When the reaction O-[C3H9Si]* + AlCl3 → O-AlCl2* + [C3H9Si]Cl at a full inhibitor layer of (dimethylamino)trimethylsilane (bound by SiMe3(NMe2) + H* → SiC3H9* + C2H7N; 2.8 per nm²) on amorphous SiO2 with 4.1 OH per nm² (1.45 nm² cell) is calculated with optB88-vdW//r2SCAN+rVV10 (remark: not checked against measurements; one patch of a glass that a learned potential made; the slab has a lower form), the ΔETS (vs. separated reactants) is 0.18 eV, the reaction barrier from the adsorbed state is 1.07 eV, the reaction energy to the adsorbed products, relative to the separated reactants is -0.45 eV and the ΔEr for non-interacting reactants going to non-interacting products is 0.14 eV.
When a substitutional Br impurity at the C site in 4H-SiC (polytype: 4H, site: C (hexagonal), charge: +3 e) is calculated with PBEsol (remark: from a small supercell, whose images affect the defect strongly), the d(Br–Si) for the 3 closest Si atoms is 2.31 Å, the k_stretch(Br–Si) for the 3 nearest Si atoms is 6.4 eV/Å², the 4th shortest Br–Si interatomic distance is 2.34 Å and the Br–Si stretching force constant for the 4th nearest Si atom is 5.6 eV/Å².
We ran LAK on CaCu5-type SrCu5 (space group P6/mmm) (r2SCAN structure) and found that its ρ₀λ product along a (constant mean free path approximation) is 13.7 ×10⁻¹⁶ Ω m², its (ρ₀λ)_c, constant mean free path is 7.23 ×10⁻¹⁶ Ω m² and its product of bulk resistivity and electron mean free path ρ0λ (constant λ, conductivity averaged over directions) is 10.6 ×10⁻¹⁶ Ω m².
We ran HSE06 on r2SCAN+rVV10 geometries on a parallel bilayer of SnS2 on H-MoTe2 in AbA BcA stacking (stacking listed bottom to top, anions in uppercase, layers strained to a common in-plane lattice constant) (remark: not checked against measurements) and found that its calculated band-gap energy is 0.6 eV.
When the gas-phase dissociative electron attachment e⁻ + La(SH)3 → La(SH)2 + SH⁻ is calculated with ωB97M-V//ωB97X-D3(BJ) (remark: not checked against measurements), the 0 K thermochemical threshold energy is 1.89 eV.
We ran transition-state theory on r2SCAN+rVV10 on bis(ethylcyclopentadienyl)ruthenium adsorbed on a full inhibitor layer of butanal (bound by butanal → C4H7O* + ½ H2; 6.1 per nm²), less one molecule per cell, on bare Co(0001) (1.47 nm² cell, gas at 10 Pa) (remark: not checked against measurements; the reference layer relaxed to a lower form; with estimated vibrations) and found that its log10 of the equilibrium fractional coverage of the molecular (non-dissociated) precursor state at 250 °C, ignoring its reactions is -11.0.
When the gas-phase ion-pair formation e⁻ + TiCp(OH)3 → TiCp(OH)2⁺ + OH⁻ + e⁻ is calculated with r2SCAN-D4//ωB97X-D3(BJ) (remark: not checked against measurements), the 0 K thermochemical threshold energy is 9.14 eV.
We ran r2SCAN+rVV10 on the reaction Si-O + HF → Si-F + H-O of one molecule with one Si-O bond in amorphous organosilicate dielectric (SiCOH) averaging 0.33 methyl groups per silicon atom (simulated as Si₃₀C₁₀O₅₅H₃₀) (at one 1.63 Å bond picked for a low product, with the attacked Si bonded to 3 O and 1 C, and the leaving O to 2 Si at an angle of 151° to the bond, with the molecule beside it, before it reacts) (remark: the glass is a bond-switching model) and found that its leaving-group distance d(Si–O_lg) at the attacked Si is 1.63 Å, its Si–F distance (attacked atom to the molecule's F) is 2.77 Å, its distance between the attacking molecule's fluorine and the transferring hydrogen is 0.96 Å and its distance between the leaving O and the transferred H is 2.79 Å.
We ran r2SCAN-D4//ωB97X-D3(BJ) on gaseous TiCl(NH2) (name: amidochlorotitanium) (remark: the singlet is spin-contaminated, so the true gap is probably about twice this) and found that its electronic energy difference (singlet minus triplet) is 0.42 eV.
When the isolated neutral Ga–Bi diatomic system (b = 0 trajectory on the lowest electronic state found, as a function of relative translational energy) is calculated with scalar-relativistic LDA (remark: not checked against measurements; lacks spin-orbit coupling, which matters here), the turning-point distance for a collision energy of 1 eV is 1.913 Å, the turning-point distance for a collision energy of 3 eV is 1.818 Å, the turning-point distance for a collision energy of 10 eV is 1.636 Å, the turning-point distance for a collision energy of 30 eV is 1.417 Å and the turning-point distance for a collision energy of 100 eV is 1.157 Å.
We ran optB88-vdW//rev-vdW-DF2 on CpH adsorbed on Mo/Si-terminated tetragonal MoSi2(110) (remark: the same calculation in rev-vdW-DF2 missed its lab check) and found that its surface binding energy of the adsorbate, Eb (negative if bound) is -1.69 eV and its E_f (vs. CH₄(g), H₂(g)) is 4.28 eV.
We ran r2SCAN on Hg₂Na (space group P6/mmm) (remark: the lattice has imaginary phonons at 295 K in one or more functionals) and found that its lattice constant a is 5.086 Å and its length of lattice vector c is 3.249 Å. When it is measured, a = 5.029, c = 3.23 Å (modified AlB2 type).
When the fragmentation of Ni(111)-bound BN(C(CH₃)(NCH₃))(CH₃) into adsorbed atomic boron and adsorbed N,N'-dimethylacetamidinate (Me-amd) (Me-amd: N,N'-dimethylacetamidinate) is calculated with RPBE//rev-vdW-DF2 (remark: not checked against measurements), the ΔE_rxn (species adsorbed separately) is 1.68 eV.
When the reaction Ta(NMe2)5 → C10H29N5Ta* + H* (by C-H scission; Ta(NMe2)5 = pentakis(dimethylamido)tantalum) at a full inhibitor layer of acetic acid (bound by AcOH → C2H3O2* + ½ H2; 7.6 per nm²), less one molecule per cell, on clean Ru(0001) surface (supercell area 1.57 nm², p_gas = 10 Pa) is calculated with transition-state theory on rev-vdW-DF2//r2SCAN+rVV10 (remark: not checked against measurements; a product has no bond to the surface, and might desorb; with estimated vibrations), the log10(k_rev/s⁻¹) at 250 °C is 0.4.
We ran rev-vdW-DF2 on substitutional I on one Si site 0.4 Å below the Si-terminated NbSi₂(101̄2) surface (off-site relaxation of I) (remark: this method missed its lab check on pure metals) and found that its substitution energy of I for Si (I referenced to gas-phase HI minus ½ H₂, Si to solid Si) is -1.42 eV and its impurity segregation energy, E(this site) − E(same site type 4.1 Å deep) is -4.32 eV.
When the gas-phase silylation TiCpCl3 + SiH4 → Ti(SiH3)CpCl2 + HCl is calculated with ωB97X-D3(BJ), the interatomic distance R(Ti-Si) of the newly created bond in the first product is 2.51 Å, the Mayer bond order of the first product's new titanium–silicon bond is 0.91, the Hirshfeld atomic charge of titanium in product 1 is 0.27 e, the distance between the newly bonded H and Cl atoms in the second product is 1.28 Å and the Mayer bond order of the second product's new hydrogen–chlorine bond is 0.99.